{"compound": "cubic Y2O3", "space_group": "Ia-3", "system": "Hf on Y's site next to a vacancy of O, charge +1, on the Y site with 6 O at 2.25 to 2.33 Å", "method": "r2SCAN meta-GGA", "remark": "such values missed their lab check, which had only other elements", "initial-state Y 3d binding-energy shift from the perfect crystal (mean over 2 atoms 2.8 Å from the defect's centre) [eV]": 0.34, "initial-state Y 3d binding-energy shift from the perfect crystal (one atom 3.1 Å from the defect's centre) [eV]": 0.34, "initial-state Y 3d binding-energy shift from the perfect crystal (one atom 3.6 Å from the defect's centre) [eV]": 0.38, "initial-state Y 3d binding-energy shift from the perfect crystal (one atom 3.9 Å from the defect's centre) [eV]": 0.37, "initial-state Y 3d binding-energy shift from the perfect crystal (mean over 2 atoms 4.0 Å from the defect's centre) [eV]": 0.36}
{"compound": "Si vacancy with added 2 H near the interface of pseudomorphic Si0.5Ge0.5 on Si(001)", "system": "d_int = 3.4 Å (in Si, from interface #1)", "method": "HSE06 hybrid DFT", "remark": "one site in one model; this method missed its lab check", "transition level above valence band of Si0.5Ge0.5 (0/-1) [eV]": 0.41}
{"compound": "reaction Sc(N(CH3)2)3* → Sc(CH3NCH2)(N(CH3)2)2* + H* on Al/Sc-terminated Al3Sc(111) precovered with 3.4 N(CH3)2 per nm²", "system": "supercell area of 2.03 nm²", "method": "r²SCAN+rVV10//rev-vdW-DF2", "remark": "the same calculation in rev-vdW-DF2 missed its lab check on clean surfaces' barriers; the layer rearranges into a higher form than its reference, and a lower one may exist; an adsorbed state may be short-lived; the surface itself rearranges", "activation barrier from the adsorbed reactant [eV]": 0.87}
{"compound": "a-In-Zn-O (cation ratio In:Zn = 1:2)", "system": "O atom (bonded to 1 In and 3 Zn; 3.84 Å from the defect) at an O vacancy (charge +2; the missing O was bonded to 1 In and 3 Zn; nearest metals Zn at 2.3 Å, In at 2.4 Å, Zn at 2.8 Å, Zn at 2.9 Å and Zn at 3.0 Å)", "method": "r2SCAN meta-GGA", "remark": "such values missed their lab check; a learned potential made the glass; the sign means little, as η is near 1", "quadrupole coupling C_Q of ¹⁷O [MHz]": 1.30, "field-gradient asymmetry η": 0.96}
{"compound": "diamond(100)(2×1) with a single H on every dimer atom", "system": "etch step (*C)2(*CH)CH + CH3(g) → (*C)2(*CH)C• + CH4(g) (CH3• taking H), cell area 1.01 nm²", "method": "r²SCAN+rVV10", "remark": "its k-points omit Γ, so the gap may be too wide", "lowest unoccupied level of the slab (after the step, with any gaseous product gone, relative to vacuum) [eV]": -1.73}
{"compound": "HfZrO4", "space_group": "Pc", "system": "Al on Hf's site next to N on O's site, polar orthorhombic phase, Hf and Zr in alternate (001) planes, charge +3, spin 1/2, on the O site with 2 Hf and 1 Zr at a mean 2.11 Å, about C1 symmetry, nucleus: O with 1 N at 1.34 Å and 2 Zr at 2.22 to 2.32 Å, 1.34 Å from the atom with the most spin", "method": "HSE06 hybrid DFT", "principal ¹⁷O hyperfine value (smallest in size) [MHz]": 9.11, "principal ¹⁷O hyperfine value (middle in size) [MHz]": 11.0, "principal ¹⁷O hyperfine value (largest in size) [MHz]": -57.7, "core-polarization part of the isotropic ¹⁷O hyperfine coupling [MHz]": 16.3}
{"compound": "H interstitial in amorphous In-Sc-O (In:Sc = 5:1)", "system": "net charge -1, H bridging three In atoms at 1.82, 2.32 and 2.40 Å, minimum H–O separation 2.49 Å", "method": "r2SCAN meta-GGA", "remark": "a learned potential made the glass; this method's wavenumbers just missed their lab check", "highest harmonic wavenumber of H [cm-1]": 1382, "Bader charge of H [e]": -0.46}
{"compound": "RuAl", "space_group": "Pm-3m, no. 221", "system": "vacancy-mediated indium diffusion, on the Al sublattice, in a pair with one Al vacancy", "method": "RPBE on r²SCAN geometries", "remark": "not checked against measurements; a structure wasn't relaxed in its final electronic state; the vacancy wasn't relaxed in its final electronic state; in the lowest pair an atom of Ru has filled the Al vacancy and left its own site empty", "solute-vacancy binding energy (positive if they attract) [eV]": 0.44}
{"compound": "ALD surface step RhCl(CO)2* + Al* → Rh(CO)2* + AlCl* on Rh(211) with 5.6 nm⁻² of preadsorbed Al", "system": "supercell area of 1.07 nm²", "method": "RPBE//rev-vdW-DF2", "remark": "a ligand is bound by another atom than usual; an adsorbed state may be short-lived; it may split as it lands", "activation barrier from the separately adsorbed reactants [eV]": 0.20}
{"compound": "B–O hydrolysis assisted by NH3(aq) in borosilicate glass modeled as the B(OH)F–OSi(OH)3 cluster", "system": "explicit solvation by 3 further H2O, 1 mol dm⁻³ etchant, by an associative mechanism", "method": "LC-ωPBE-D3(BJ)/SMD//B3LYP-D4", "remark": "this method missed its lab check", "Gibbs energy of the reactant complex relative to the separated reactants (25 °C) [kJ/mol]": 18.4, "Gibbs energy of the first transition state relative to the separated reactants (B-O forms, 25 °C) [kJ/mol]": 23.5, "Gibbs energy of the first intermediate relative to the separated reactants (adduct, 25 °C) [kJ/mol]": -0.4, "Gibbs energy of the second intermediate relative to the separated reactants (adduct, 25 °C) [kJ/mol]": -35.2, "Gibbs energy of the third transition state relative to the separated reactants (B-O breaks, 25 °C) [kJ/mol]": 23.9, "Gibbs energy of the product complex relative to the separated reactants (25 °C) [kJ/mol]": -2.5}
{"compound": "gaseous Co(NH2)(iPr-amd)", "system": "name: amido(N,N'-diisopropylacetamidinato)cobalt", "method": "G0W0@ωB97X-D3(BJ)//ωB97X-D3(BJ)", "remark": "not checked against measurements", "binding energy of occupied level 7 (counted from the highest, with levels of like energy grouped) [eV]": 10.0, "binding energy of occupied level 8 (counted from the highest, with levels of like energy grouped) [eV]": 10.2, "binding energy of occupied level 9 (counted from the highest, with levels of like energy grouped) [eV]": 10.7, "binding energy of occupied level 10 (counted from the highest, with levels of like energy grouped) [eV]": 11.0, "binding energy of occupied level 11 (counted from the highest, with levels of like energy grouped) [eV]": 11.2, "binding energy of occupied level 12 (counted from the highest, with levels of like energy grouped) [eV]": 11.6}
{"compound": "amorphous HfO2 with a surface OH density of 6.7 nm⁻²", "system": "surface Hf atom (bonded to 6 O, and to Cl of the adsorbate; 3.0 Å below the adsorbate-free surface's top heavy atom) beside intact adsorbed AlMeCl2, 0.84 nm⁻² coverage", "method": "HSE06 ΔSCF on r²SCAN+rVV10 geometries", "remark": "its lab check passed, but had no case like this; one small patch, and a learned potential made the glass; partly dissociated, with a bond stretched by over 18%; less sure for a transition metal in a compound", "core-level Hf 4f7/2 binding-energy shift (relative to the substrate's own line) [eV]": 0.53}
{"compound": "a-In-Ga-O (cation ratio In:Ga = 3:1)", "system": "In atom (neighbours O at 2.07, 2.11, 2.16 and 2.20 Å; H at 1.79 Å; nearest metal In at 3.36 Å; 1.79 Å from the defect) at interstitial H (charge -1; as H on metal; nearest metals In at 1.8 Å, In at 1.9 Å, In at 3.0 Å, In at 3.1 Å and In at 3.1 Å)", "method": "LAK ΔSCF on r²SCAN geometries", "remark": "not checked against measurements; a learned potential made the glass; usually not the lowest form at this charge; without the cell's charged background, about 0.2 eV higher per unit of positive charge", "core-level In 3d binding-energy shift (relative to its element's mean in the defect-free film) [eV]": -0.10}
{"compound": "α-cristobalite SiO2(101) with a single-silanol density of 4.9 nm⁻²", "system": "band of the Si-O stretch of OH bonded to Hf and Si (mixed with the torsion of OH bonded to Si; 2 modes per cell) at the reacting site before the step Hf-O-H* + ZrCl4 → Hf-O-ZrCl3* + HCl (earlier: HfCl4 binds at O-H and loses Cl as HCl, then H2O replaces the grafted group's Cl with OH, releasing HCl (three times)), 1.6 nm² surface cell", "method": "r²SCAN+rVV10", "mean length of the stretching bonds [Å]": 1.668, "Cartesian force constant between the bond's two atoms (along the bond) [eV/Å²]": 19.9, "share of the named motion in the band [%]": 47}
{"compound": "decomposition of surface-bound Al(C2H5) to surface-bound Al and C2H5 on Al-terminated Ni2Al3(10-11)", "method": "optB88-vdW//rev-vdW-DF2", "remark": "the same calculation in rev-vdW-DF2 missed its lab check; the barrier may be too low, as DFT didn't follow the whole path", "activation barrier from the adsorbed reactant [eV]": 0.75}
{"compound": "fully H-passivated, Si-terminated 4H-SiC(0001), one H per top Si", "system": "recoil ejection of C from the surface, 0.98 nm² cell at 0 K, C with 4 C-Si bonds to the surface lying 2.10 Å below the highest atom, kick at 50° from the outward normal and a random open azimuth", "method": "r2SCAN meta-GGA", "remark": "Bader's method divides the host's own bonds unreliably", "Bader charge of the kicked C (before the kick) [e]": -2.73, "mean Bader charge of the Si bonded to it (before the kick) [e]": 2.70}
{"compound": "a-In-Ga-O (cation ratio In:Ga = 2:1)", "system": "O atom (bonded to 3 In at 2.01 to 2.03 Å), pristine, quenched model 6", "method": "r2SCAN meta-GGA", "remark": "such values missed their lab check; a learned potential made the glass", "quadrupole coupling C_Q of ¹⁷O [MHz]": 5.33, "field-gradient asymmetry η": 0.36}
{"compound": "monoclinic Ga2O3", "system": "substitutional carbon on the oxygen site, charge -1, spin 1/2, on the O site with 3 Ga at a mean 1.87 Å, about Cs symmetry, nucleus: C with 3 Ga at 1.87 to 1.90 Å, part of the defect and with the most spin", "method": "r²SCAN on HSE06 geometries", "remark": "in a test radical the isotropic part was over 25% off the all-electron value", "isotropic ¹³C hyperfine coupling a [MHz]": 154, "axial ¹³C hyperfine coupling b (A∥ = a + 2b) [MHz]": 70.9}
{"compound": "an N dangling bond (backed by two Si) with added F near the interface of nitrided SiO2 on Si0.75Ge0.25(110) strained to Si", "system": "0.2 Å into the Si0.75Ge0.25 from interface 2", "method": "HSE06 hybrid DFT", "remark": "one site in one model; shallow levels aren't counted; a lower structure may be missing", "stable charge across the gap of Si0.75Ge0.25 [e]": 0.00}
{"compound": "a-Ga-Zn-O (cation ratio Ga:Zn = 1:1)", "system": "O atom (neighbours Ga at 1.86 Å (which has 5 O), Ga at 1.88 Å (4 O), Zn at 2.03 Å (5 O); 3.64 Å from the defect) at interstitial H (charge -1; as H on metal; nearest metals Zn at 1.6 Å, Zn at 1.8 Å, Ga at 3.1 Å, Ga at 3.2 Å and Zn at 3.3 Å)", "method": "HSE06 on r²SCAN geometries", "remark": "such values missed their lab check; a learned potential made the glass; usually not the lowest form at this charge", "quadrupole coupling C_Q of ¹⁷O [MHz]": 5.04, "field-gradient asymmetry η": 0.54}
{"compound": "wurtzite AlN", "space_group": "P63mc", "system": "Hf on Al's site next to Zn on Al's site, charge -1, spin 1/2, about Cs symmetry, nucleus: Zn with 4 N at 2.00 to 2.05 Å, part of the defect, 3.05 Å from the atom with the most spin", "method": "r²SCAN on HSE06 geometries", "remark": "the sign means little, as η is near 1", "quadrupole coupling eQVzz/h of ⁶⁷Zn [MHz]": -8.14}
{"compound": "WOCl4 adsorbed on Si-terminated tetragonal WSi2(112) precovered with 4.8 CH3 per nm²", "system": "supercell area of 1.24 nm²", "method": "RPBE//rev-vdW-DF2", "remark": "the same calculation in rev-vdW-DF2 missed its lab check on clean surfaces; includes a transfer of charge that depends on the cell, and is probably overstated; an adsorbed state may be short-lived; it binds differently on the clean surface", "change in adsorption energy from the clean surface (positive if weaker) [eV]": 0.79}
{"compound": "monolayer α-In2Se3-type Al2SSe2 whose planes run S, Al, Se, Al, Se from the bottom", "system": "a polar AbBaC stacking with its lattice relaxed independently, compared with the polar form whose tetrahedral metal is at the bottom", "method": "r2SCAN meta-GGA", "remark": "not checked against measurements", "energy relative to the polar form [meV per 5-atom cell]": -4.92}
{"compound": "V2AlC", "space_group": "P63/mmc, no. 194", "system": "vacancy-mediated cadmium diffusion, on the Al sublattice, in a pair with one Al vacancy", "method": "PBEsol on r²SCAN geometries", "remark": "not checked against measurements; activation energies built on it missed their lab check", "migration barrier (within the (001) plane) [eV]": 0.78, "top of the highest hop in which the guest moves (above the lowest guest-vacancy pair) [eV]": 0.65}